First-principles data

When Sc2ZnIn (No. 123) is calculated with r²SCAN, the elastic constant (C11) is 107 GPa, the elastic constant (C12) is 61.5 GPa, the elastic constant (C13) is 65.4 GPa, the elastic constant (C33) is 102 GPa, the elastic constant (C44) is 75.0 GPa and the elastic constant (C66) is 72.2 GPa.
When ScNiAu2 (No. 119) is calculated with r²SCAN, the elastic constant (C11) is 193 GPa, the elastic constant (C12) is 141 GPa, the elastic constant (C13) is 115 GPa, the elastic constant (C33) is 222 GPa, the elastic constant (C44) is 72.2 GPa and the elastic constant (C66) is 81.7 GPa.
We ran r²SCAN on ZrCu4Si2 (No. 136) and found that its elastic constant (C11) is 218 GPa, its elastic constant (C12) is 134 GPa, its elastic constant (C13) is 115 GPa, its elastic constant (C33) is 256 GPa, its elastic constant (C44) is 86.8 GPa and its elastic constant (C66) is 86.4 GPa.
When Sc2MgCo (No. 123) is calculated with r²SCAN, the elastic constant (C11) is 145 GPa, the elastic constant (C12) is 20.6 GPa, the elastic constant (C13) is 43.7 GPa, the elastic constant (C33) is 86.2 GPa, the elastic constant (C44) is 59.0 GPa and the elastic constant (C66) is 30.1 GPa.
We ran r²SCAN on Ba2MgAg3Al4 (No. 115) and found that its elastic constant (C11) is 82.5 GPa, its elastic constant (C12) is 24.7 GPa, its elastic constant (C13) is 44.8 GPa, its elastic constant (C33) is 61.9 GPa, its elastic constant (C44) is 30.1 GPa and its elastic constant (C66) is 14.3 GPa.
When Ti4V (P-1) is calculated with r²SCAN, the elastic constant (C24) is 7.4 GPa, the elastic constant (C25) is -15.9 GPa, the elastic constant (C26) is -4.0 GPa, the elastic constant (C34) is -7.4 GPa, the elastic constant (C35) is 1.9 GPa and the elastic constant (C36) is 15.0 GPa.
We ran r²SCAN on Zr4CoGa3 (Pmm2) and found that its elastic constant (C44) is 70.0 GPa, its elastic constant (C55) is 63.2 GPa and its elastic constant (C66) is 123 GPa.
When ordered SrIn1.5Ga0.5 (No. 8) is calculated with r²SCAN, the elastic constant (C44) is 28.7 GPa, the elastic constant (C55) is 21.6 GPa, the elastic constant (C66) is 28.7 GPa, the elastic constant (C15) is 0.3 GPa, the elastic constant (C25) is 8.1 GPa and the elastic constant (C35) is -3.2 GPa.